Q: What does r2SCAN with HSE06 band edges give for a Se-on-Br substitution (SeBr) in K₂OHBr in P2₁/m, no. 11?
A: The zero-phonon energy for electron capture at a centre of charge 0 is 2.72 eV, the relaxation energy E_rel (electron capture, initial charge 0) is 0.83 eV, the average phonon energy for electron capture in charge state 0 is 37 meV, the lower limit on the Huang–Rhys factor for electron capture by a center of charge 0 is 22.1, the classical nonradiative multiphonon (NMP) barrier for electron capture in charge state 0 is 1.09 eV and the peak photon energy emitted if electron capture by the 0 charge state is radiative is 1.90 eV.